* hydrogen-doped cubic SrTiO3 (space group Pm-3m), 2.08% O-site substitution, 1.0×10²¹ cm⁻³, periodic array of neutral dopants, at the undoped r2SCAN lattice, no spin-orbit coupling: TASK on r2SCAN geometries (remark: not checked against measurements) doping-induced valence band edge shift (aligned at the host cores) -0.069 eV, valence-band-edge spectral weight after doping 93 %, percentage contribution of hydrogen to the valence band maximum (VBM) 0.0 %, doping-induced conduction band edge shift (aligned at the host cores) 0.094 eV, Bloch character retained by the conduction band edge 99 %, H character at the bottom of the conduction band 0.0 %
* ZnO (P63mc) with Mn on 1.39% of the Zn sites (5.9×10²⁰ cm⁻³), periodic array of neutral dopants, at the undoped r2SCAN lattice, no spin-orbit coupling: TASK on r2SCAN geometries (remark: not checked against measurements) doping-induced valence band edge shift (aligned at the host cores) -0.034 eV, valence-band-edge spectral weight after doping 86 %, percentage contribution of manganese to the valence band maximum (VBM) 1.2 %, energy of the minority-spin valence band edge relative to the majority-spin edge 0.039 eV, doping-induced conduction band edge shift (aligned at the host cores) 0.019 eV, Bloch character retained by the conduction band edge 99 %
* GaAs (F-43m) with P on 6.25% of the As sites (1.4×10²¹ cm⁻³), periodic array of neutral dopants, at the undoped r2SCAN lattice, no spin-orbit coupling: HSE06 on r2SCAN geometries (remark: not checked against measurements) doping-induced valence band edge shift (aligned at the host cores) -0.028 eV, valence-band-edge spectral weight after doping 99 %, percentage contribution of phosphorus to the valence band maximum (VBM) 3.8 %, doping-induced conduction band edge shift (aligned at the host cores) -0.007 eV, Bloch character retained by the conduction band edge 100 %, P character at the bottom of the conduction band 3.5 %
* α-Ga2O3 (R-3c) with Hf at 3.12% of the Ga positions and a dopant density of 1.3 × 10²¹ /cm³, periodic array of neutral dopants, at the undoped r2SCAN lattice, no spin-orbit coupling: TASK on r2SCAN geometries (remark: not checked against measurements) doping-induced valence band edge shift (aligned at the host cores) -0.065 eV, valence-band-edge spectral weight after doping 96 %, percentage contribution of hafnium to the valence band maximum (VBM) 0.1 %, doping-induced conduction band edge shift (aligned at the host cores) 0.027 eV, Bloch character retained by the conduction band edge 98 %, Hf character at the bottom of the conduction band 0.6 %
* BP (F-43m) with Si on 6.25% of the P sites (2.7×10²¹ cm⁻³), periodic array of neutral dopants, at the undoped r2SCAN lattice, no spin-orbit coupling: r²SCAN (remark: not checked against measurements) doping-induced valence band edge shift (aligned at the host cores) 0.264 eV, valence-band-edge spectral weight after doping 94 %, percentage contribution of silicon to the valence band maximum (VBM) 5.3 %, doping-induced conduction band edge shift (aligned at the host cores) 0.134 eV, Bloch character retained by the conduction band edge 99 %, Si character at the bottom of the conduction band 2.3 %
* AlP (F-43m) with C replacing 3.12% of the P atoms (7.6×10²⁰ cm⁻³), periodic array of neutral dopants, at the undoped r2SCAN lattice, no spin-orbit coupling: r²SCAN (remark: not checked against measurements) doping-induced valence band edge shift (aligned at the host cores) 0.076 eV, valence-band-edge spectral weight after doping 99 %, percentage contribution of carbon to the valence band maximum (VBM) 2.3 %, doping-induced conduction band edge shift (aligned at the host cores) 0.065 eV, Bloch character retained by the conduction band edge 99 %, C character at the bottom of the conduction band 0.8 %
* 4H-SiC (P63mc) doped with titanium to 3.0×10²¹ cm⁻³ (6.25% of the silicon sites), periodic array of neutral dopants, site beside 4 C (quasi-cubic), at the undoped r2SCAN lattice, site symmetry 3m, no spin-orbit coupling: r²SCAN (remark: not checked against measurements; another form is close in energy, and other methods may prefer it) doping-induced valence band edge shift (aligned at the host cores) -0.137 eV, valence-band-edge spectral weight after doping 86 %, percentage contribution of titanium to the valence band maximum (VBM) 1.0 %, doping-induced conduction band edge shift (aligned at the host cores) -0.057 eV, Bloch character retained by the conduction band edge 77 %, Ti character at the bottom of the conduction band 31 %
* MgZnO2 (Pmc21) with Si replacing 6.25% of the Mg atoms, i.e. 1.3×10²¹ Si atoms per cm³, ordered alloy, periodic array of neutral dopants, at the undoped r2SCAN lattice, no spin-orbit coupling: r²SCAN (remark: not checked against measurements) doping-induced valence band edge shift (aligned at the host cores) -0.067 eV, valence-band-edge spectral weight after doping 87 %, percentage contribution of silicon to the valence band maximum (VBM) 0.1 %, doping-induced conduction band edge shift (aligned at the host cores) -0.196 eV, Bloch character retained by the conduction band edge 96 %, Si character at the bottom of the conduction band 1.3 %
* rutile GeO2 (P42/mnm) with Hf on 2.08% of the Ge sites (7.5×10²⁰ cm⁻³), periodic array of neutral dopants, at the undoped r2SCAN lattice, no spin-orbit coupling: LAK on r2SCAN geometries (remark: not checked against measurements) doping-induced valence band edge shift (aligned at the host cores) -0.006 eV, valence-band-edge spectral weight after doping 99 %, percentage contribution of hafnium to the valence band maximum (VBM) 0.0 %, doping-induced conduction band edge shift (aligned at the host cores) 0.104 eV, Bloch character retained by the conduction band edge 97 %, Hf character at the bottom of the conduction band 0.3 %
* bulk AlP (F-43m) in which C substitutes for 6.25% of the Al (N_C = 1.5×10²¹ cm⁻³), periodic array of neutral dopants, at the undoped r2SCAN lattice, no spin-orbit coupling: r²SCAN (remark: not checked against measurements) doping-induced valence band edge shift (aligned at the host cores) 0.068 eV, valence-band-edge spectral weight after doping 94 %, percentage contribution of carbon to the valence band maximum (VBM) 0.8 %, energy of the minority-spin valence band edge relative to the majority-spin edge 0.025 eV, doping-induced conduction band edge shift (aligned at the host cores) 0.002 eV, Bloch character retained by the conduction band edge 92 %
* rutile GeO2 (P42/mnm) with Hf/(Hf+Ge) = 6.25% (2.2×10²¹ cm⁻³), periodic array of neutral dopants, at the undoped r2SCAN lattice, no spin-orbit coupling: LAK on r2SCAN geometries (remark: not checked against measurements) doping-induced valence band edge shift (aligned at the host cores) -0.018 eV, valence-band-edge spectral weight after doping 99 %, percentage contribution of hafnium to the valence band maximum (VBM) 0.1 %, doping-induced conduction band edge shift (aligned at the host cores) 0.300 eV, Bloch character retained by the conduction band edge 91 %, Hf character at the bottom of the conduction band 0.8 %
* MgZnO2 (Pmc21) with H replacing 3.12% of the O atoms, i.e. 1.3×10²¹ H atoms per cm³, ordered alloy, periodic array of neutral dopants, site beside 2 Mg and 2 Zn, at the undoped r2SCAN lattice, site symmetry m, no spin-orbit coupling: HSE06 on r2SCAN geometries (remark: not checked against measurements; another form is close in energy, and other methods may prefer it) doping-induced valence band edge shift (aligned at the host cores) -0.060 eV, valence-band-edge spectral weight after doping 88 %, percentage contribution of hydrogen to the valence band maximum (VBM) 0.0 %, doping-induced conduction band edge shift (aligned at the host cores) 0.043 eV, Bloch character retained by the conduction band edge 95 %, H character at the bottom of the conduction band 2.7 %